Calculations on the (11-20) surface of TaMoCN [P-6m2] (4.4 Å film) with DFT (PBEsol) yield a density of states within about 0.2 eV of the Fermi level of 0.652 states/eV per atom.

With DFT (r2SCAN), we obtain for hexagonal MnCo [No. 187] a density of states within about 0.2 eV of the Fermi level of 1.274 states/eV per atom and a mean Fermi velocity of 3.232 10⁵ m/s.